With revPBE, we obtain for GeO8SiSn2 (space group Pmmm, #47) (remark: doubtful: it includes the strain energy of another functional's geometry) a formation energy per atom of -1.6 eV atom⁻¹.
With DFT (PBEsol), we obtain for HfO5W (space group Pmma, #51) a cell volume per atom of 12 Å^3/atom.
Calculations on AlGeSm (space group I41md, #109) with DFT (PBE) yield a net spin moment of 1.9 Bohr magnetons per atom.
With DFT (r2SCAN), we obtain for Nb2Zr (space group I4/mmm, #139) a calculated E_gap of 0.0 eV.